When a Si atom (in Cl3Si; bonded to 3 Cl, and to Hf of the surface) of the adsorbed product of the step SiCl3* → SiCl2* + Cl* (earlier: Si2Cl6 dissociates at its bond to SiCl3; SiCl3 = trichlorosilyl) on clean monoclinic HfO2(-111) slab (adsorption density 0.76 nm⁻²) is calculated with HSE06 ΔSCF on r²SCAN+rVV10 geometries (remark: not checked against measurements; the product may have lower forms), the ΔE_B(Si 2p3/2) relative to Si coordinated by 3 Cl and one Si in Si2Cl6 gas is -2.33 eV. When a Si atom (bonded to 3 H and N) of intact adsorbed SiH3(NMe2) on bare Al(111) (coverage 0.91 per nm²) is calculated with PBEsol ΔSCF on r²SCAN+rVV10 geometries (remark: not checked against measurements), the core-level Si 2p3/2 binding-energy shift (relative to Si bonded to 3 H and N in gaseous SiH3(NMe2), after adding the adsorbate-free surface's work function) is -0.93 eV. We ran r²SCAN ΔSCF on r²SCAN+rVV10 geometries on a Si atom (bonded to 3 H and N, and to 2 Mo of the surface) of intact adsorbed SiH3(NEt2) on bare Mo(110) (coverage 0.89 per nm²) (remark: not checked against measurements; at best metastable, as a reacted form is lower) and found that its core-level Si 2p3/2 binding-energy shift (relative to Si bonded to 3 H and N in gaseous SiH3(NEt2), after adding the adsorbate-free surface's work function) is -1.60 eV, its initial-state part of the Si 2p3/2 shift (relative to Si bonded to 3 H and N in gaseous SiH3(NEt2), after adding the adsorbate-free surface's work function) is 1.47 eV and its final-state (screening) part of the Si 2p3/2 shift (relative to Si bonded to 3 H and N in gaseous SiH3(NEt2), after adding the adsorbate-free surface's work function) is -3.07 eV. When a Si atom (in Cl3Si; bonded to 3 Cl, and to O of the surface) of the adsorbed product of the step Si2Cl6 → SiCl3* + SiCl3* (SiCl3 = trichlorosilyl) on pristine rutile TiO2(110) (adsorption density 0.87 nm⁻²) is calculated with r²SCAN ΔSCF on r²SCAN+rVV10 geometries (remark: not checked against measurements; the product may have lower forms), the ΔE_B(Si 2p3/2) relative to Si coordinated by 3 Cl and one Si in Si2Cl6 gas is -0.37 eV, the ΔBE_initial-state(Si 2p3/2) vs. Si bonded to 3 Cl and Si in Si2Cl6(g) is 0.51 eV and the final-state contribution to the Si 2p3/2 core-level shift relative to Si bonded to 3 Cl and Si in gas-phase Si2Cl6 is -0.88 eV. When a Si atom (bonded to 3 H and N, and to N of the surface) of intact adsorbed SiH3(NiPr2) on bare cubic TaN(100), distorted (coverage 0.65 per nm²) is calculated with PBEsol ΔSCF on r²SCAN+rVV10 geometries (remark: not checked against measurements; the thin slab distorts; the surface is metastable, as it has a lower form; the slab is probably too thin, so it may be 0.4 eV off; at best metastable, as a reacted form is lower), the ΔBE(Si 2p3/2) vs. Si bonded to 3 H and N in SiH3(NiPr2)(g) (adsorbate-free surface work function added) is -1.30 eV. We ran HSE06 ΔSCF on r²SCAN+rVV10 geometries on a Si atom (in C6H17N2Si; bonded to 2 C and 2 N, and to N of the surface) of reacted SiMe2(NMe2)2 (split into C6H17N2Si (on N and Si) and H (on N)) on pristine (0001) facet of β-phase Si3N4 (adsorption density 0.67 nm⁻²) (remark: not checked against measurements; the surface is metastable, as it has a lower form; other products may be lower) and found that its ΔE_b(Si 2p3/2) vs. gas-phase (CH3)2Si[N(CH3)2]2 (Si bonded to 2 N and 2 C) is 1.72 eV. When a Si atom (in SiH3; bonded to 3 H, and to As of the surface) of the adsorbed product of the step SiH3(NiPr2) → SiH3* + NiPr2* on InAs(110) (clean surface) (adsorption density 0.64 nm⁻²) is calculated with r²SCAN ΔSCF on r²SCAN+rVV10 geometries (remark: not checked against measurements; the product may have lower forms), the shift in Si 2p3/2 binding energy from that of Si bonded to 3 H and N in SiH3(NiPr2) vapor is -1.15 eV, the initial-state Si 2p3/2 CLS vs. Si bonded to 3 H and N in gas-phase SiH3(NiPr2) is 1.05 eV and the final-state part of the Si 2p3/2 binding-energy shift vs. Si bonded to 3 H and N in gas-phase SiH3(NiPr2) is -2.20 eV. When a Si atom (bonded to 2 H and 2 C, and to 2 Cu of the surface) of intact adsorbed SiH2Me2 on adsorbate-free Cu(111) (adsorption density 1.14 nm⁻²) is calculated with RPBE ΔSCF on r²SCAN+rVV10 geometries (remark: not checked against measurements), the core-level Si 2p3/2 binding-energy shift (relative to Si bonded to 2 H and 2 C in gaseous SiH2Me2, after adding the adsorbate-free surface's work function) is -1.38 eV. When a Si atom (in H2ISi; bonded to 2 H and I, and to F of the surface) of reacted SiH2I2 (split into FH2ISi (with F from the slab, with no bond to the surface) and I (on Si)) on Si(100)-(2×1):F with F–Si–Si–F dimers (adsorption density 0.85 nm⁻²) is calculated with HSE06 ΔSCF on r²SCAN+rVV10 geometries (remark: not checked against measurements; other products may be lower), the Si 2p3/2 XPS chemical shift vs. Si bonded to 2 H and 2 I in SiH2I2 vapor is -0.06 eV. We ran PBEsol ΔSCF on r²SCAN+rVV10 geometries on a Si atom (bonded to 3 Cl and Si, and to O of the surface) of intact adsorbed Si2Cl6 on bare monoclinic ZrO2(-111) (coverage 0.75 per nm²) (remark: not checked against measurements; at best metastable, as a reacted form is lower) and found that its ΔE_B(Si 2p3/2) relative to Si coordinated by 3 Cl and one Si in Si2Cl6 gas is -1.65 eV. We ran PBEsol ΔSCF on r²SCAN+rVV10 geometries on a Si atom (in H8NSi3; bonded to 3 H and N; one of 2 alike) of reacted trisilylamine (split into ClH8NSi3 (with Cl from the slab, with no bond to the surface) and H (on Ge)) on Si0.5Ge0.5(100)-(2×1) slab whose dimer atoms each carry one Cl (adsorption density 0.82 nm⁻²) (remark: not checked against measurements; one random arrangement of the alloy; other products may be lower) and found that its shift in Si 2p3/2 binding energy from that of Si bonded to 3 H and N in SiH3(NSi2H6) vapor is -0.91 eV. When a Si atom (bonded to C and 3 Cl) of intact adsorbed SiMeCl3 on Ir(111)-(2×2)-O (θ = 1/4, fcc sites) (adsorption density 0.98 nm⁻²) is calculated with RPBE ΔSCF on r²SCAN+rVV10 geometries (remark: not checked against measurements; at best metastable, as a reacted form is lower), the core-level Si 2p3/2 binding-energy shift (relative to Si bonded to C and 3 Cl in gaseous SiMeCl3, after adding the adsorbate-free surface's work function) is -1.05 eV. We ran r²SCAN ΔSCF on r²SCAN+rVV10 geometries on a Si atom (in Cl2Si; bonded to 2 Cl, and to 3 Pd of the surface) of reacted SiH2Cl2 (split into Cl2Si (on Pd) and 2 × H (on Pd)) on adsorbate-free Pd(111) (adsorption density 0.95 nm⁻²) (remark: not checked against measurements; other products may be lower) and found that its vacuum-referenced Si 2p3/2 binding-energy shift (work function of the adsorbate-free surface added) vs. gas-phase SiH2Cl2 (Si bonded to 2 H and 2 Cl) is -2.97 eV, its initial-state ΔBE of Si 2p3/2 (reference: Si bonded to 2 H and 2 Cl in SiH2Cl2 vapor, work function of the adsorbate-free surface added) is 0.51 eV and its final-state (screening) part of the Si 2p3/2 shift (relative to Si bonded to 2 H and 2 Cl in gaseous SiH2Cl2, after adding the adsorbate-free surface's work function) is -3.48 eV. When a Si atom (in C5H16NSi2; bonded to N and 3 C) of reacted SiMe3(NHSiMe3) (split into C5H16NSi2 (on Pt) and CH3 (on Pt)) on adsorbate-free Pt(111) (adsorption density 0.94 nm⁻²) is calculated with r²SCAN ΔSCF on r²SCAN+rVV10 geometries (remark: not checked against measurements; other products may be lower), the core-level Si 2p3/2 binding-energy shift (relative to Si bonded to N and 3 C in gaseous SiMe3(NHSiMe3), after adding the adsorbate-free surface's work function) is 0.35 eV, the initial-state part of the Si 2p3/2 shift (relative to Si bonded to N and 3 C in gaseous SiMe3(NHSiMe3), after adding the adsorbate-free surface's work function) is 2.06 eV and the final-state (screening) part of the Si 2p3/2 shift (relative to Si bonded to N and 3 C in gaseous SiMe3(NHSiMe3), after adding the adsorbate-free surface's work function) is -1.71 eV. When a Si atom (in a molecule with no bond to the surface; bonded to N and 3 C) of intact adsorbed SiMe3(NEt2) on surface-hydroxylated (0001) α-Al2O3 (areal density of bridging OH = 15.3 nm⁻²) (adsorption density 0.73 nm⁻²) is calculated with PBEsol ΔSCF on r²SCAN+rVV10 geometries (remark: not checked against measurements), the core-level Si 2p3/2 binding-energy shift (relative to Si bonded to N and 3 C in gaseous SiMe3(NEt2)) is -0.63 eV.